Simulation summary

| Formula | Symmetry | Case | Theory | Remark | Result |
|---|---|---|---|---|---|
| tetragonal O5VW | I4mm, No. 107 | - | PBEsol | - | V/N 16 Å3/atom |
| tetragonal GeHf2O8Si | I-4m2, No. 119 | - | RPBE | doubtful: it includes the strain energy of another functional's geometry | heat of formation -2.6 eV per atom |
| cubic Sn (elemental tin) | Pm-3m, No. 221 | at 4 GPa | PBEsol | - | DOS near EF (about ±0.2 eV) 0.519 states/eV per atom; mean Fermi velocity ⟨vF⟩ 13.71 10⁵ m/s |
| cubic strontium titanium trioxide | Pm-3m, No. 221 | ε_biax = -1.5% in the (111) plane | GLLB-SC | doubtful | harmonic average of the effective mass of holes over crystal directions 1.452 m_0 |